DFT results

formula  space group  system  theory  remark  result
B1 RbH  -  -  DFT-PBEsol  -  harmonic average of the effective mass of holes over crystal directions 0.828 m_0
PtSeTe  P3m1  -2.4% uniaxial strain along [11-20]  DFT-PBE  -  cell volume per atom 24.2 Å³/atom
TaW2  Fmmm  -0.75% biaxial strain in the (001) plane  DFT-PBE  without LO-TO splitting  ω_max(Γ) 188 cm^-1
ErZnPb  F-43m  -  SevenNet-l3i5 (machine-learned potential)  not the ground state; without LO-TO splitting  ω_max(Γ) 154 cm^-1
ordered In0.5Ga0.5P  P3m1  -  MACE-MPA-0 (machine-learned potential)  -  elastic stiffness constant C44 28.80 GPa; isotropic Poisson ratio (VRH) 0.299; Vickers hardness predicted by an empirical model 4.787 GPa; aggregate compressional wave velocity VP 5.072 km s⁻¹; isotropic aggregate VS 2.718 km s⁻¹; ΘD (elastic) 314.0 K
HfTaC2  P4/mmm  -  DFT-PBE  without LO-TO splitting  ω_max(Γ) 628 cm^-1
LaAu  Cmcm  +0.5% biaxial strain in the (001) plane  DFT-PBEsol  -  softest optical mode frequency at q = 0 (negative if unstable) 59.46 cm^-1
Al4Te2SeS  Pm  -  MACE-MPA-0 (machine-learned potential)  without LO-TO splitting  ω_max(Γ) 379 cm^-1
ordered Sn0.375Ge0.625  P3m1  at 1 GPa  DFT-PBE  -  cell volume per atom 27.9 Å³/atom
TaVS5  Pm  -  DFT-PBE  -  magnetic moment 0.03 μB/atom
Ba3Ti2SnO9  Cmmm  -  mBJ  doubtful  harmonic average of the effective mass of holes over crystal directions 1.512 m_0
ordered Hf0.2Zr0.8SSe  P3m1  -  DFT (LDA)  doubtful: the gap is so narrow that the bands may be crossed or inverted  calculated minimum direct energy gap 0.683 eV